## trigonal Ga6Pt2Pd (space group #164)
r2SCAN meta-GGA results
electronic density of states at the Fermi level N(E_F): 0.35 per eV per atom

## Y2Ni5C3 (space group P4/mbm)
r2SCAN meta-GGA results
electronic density of states at the Fermi level N(E_F): 0.30 per eV per atom

## monoclinic In3Ag2La2 (space group #12)
r2SCAN meta-GGA results
electronic density of states at the Fermi level N(E_F): 0.61 per eV per atom

## TiPd4Zn3 (space group I4/mmm)
r2SCAN meta-GGA results
electronic density of states at the Fermi level N(E_F): 0.27 per eV per atom

## monoclinic Cu3NiY4 (space group #6)
r2SCAN meta-GGA results
electronic density of states at the Fermi level N(E_F): 0.58 per eV per atom

## monoclinic Cu5Rh2 (space group #15)
r2SCAN meta-GGA results
electronic density of states at the Fermi level N(E_F): 0.84 per eV per atom

## tetragonal Ir3NbHf4 (space group #139)
r2SCAN meta-GGA results
electronic density of states at the Fermi level N(E_F): 0.42 per eV per atom

## Mg2Pd4Ga3 (space group C2/m)
r2SCAN meta-GGA results
electronic density of states at the Fermi level N(E_F): 0.33 per eV per atom

## hexagonal Ga2IrMg6 (space group #189)
r2SCAN meta-GGA results
electronic density of states at the Fermi level N(E_F): 0.26 per eV per atom

## Ce3Ni2Sn7 (space group Cmmm)
r2SCAN meta-GGA results
electronic density of states at the Fermi level N(E_F): 0.42 per eV per atom

## tetragonal In5PdLa (space group #123)
r2SCAN meta-GGA results
electronic density of states at the Fermi level N(E_F): 0.41 per eV per atom

## hexagonal Cr5P3 (space group #193)
r2SCAN meta-GGA results
electronic density of states at the Fermi level N(E_F): 0.61 per eV per atom

## PtSiBi (space group C2/m)
r2SCAN meta-GGA results
electronic density of states at the Fermi level N(E_F): 0.30 per eV per atom

## NbFeCoAl (space group F-43m)
r2SCAN meta-GGA results
electronic density of states at the Fermi level N(E_F): 0.29 per eV per atom

## tetragonal Pt6Rh2Ta (space group #136)
r2SCAN meta-GGA results
electronic density of states at the Fermi level N(E_F): 0.94 per eV per atom

## Tm5Si3C (space group P63/mcm)
r2SCAN meta-GGA results
electronic density of states at the Fermi level N(E_F): 0.66 per eV per atom

## Eu-123 (Cu3EuBa2O7)
r2SCAN meta-GGA results
electronic density of states at the Fermi level N(E_F): 0.23 per eV per atom

## monoclinic AlPd4Ti (space group #12)
r2SCAN meta-GGA results
electronic density of states at the Fermi level N(E_F): 0.48 per eV per atom

## tetragonal AgPt3La2As4 (space group #115)
r2SCAN meta-GGA results
electronic density of states at the Fermi level N(E_F): 0.27 per eV per atom

## rhombohedral PtSr3O6 (space group #148)
r2SCAN meta-GGA results
electronic density of states at the Fermi level N(E_F): 0.61 per eV per atom

## rhombohedral InCu2RhSc4 (space group #166)
r2SCAN meta-GGA results
electronic density of states at the Fermi level N(E_F): 0.60 per eV per atom

## orthorhombic SnZn5Ir6 (space group #71)
r2SCAN meta-GGA results
electronic density of states at the Fermi level N(E_F): 0.28 per eV per atom

## hexagonal Sn2Ti6S (space group #189)
r2SCAN meta-GGA results
electronic density of states at the Fermi level N(E_F): 0.76 per eV per atom

## tetragonal ZnRh3La2Sb4 (space group #115)
r2SCAN meta-GGA results
electronic density of states at the Fermi level N(E_F): 0.44 per eV per atom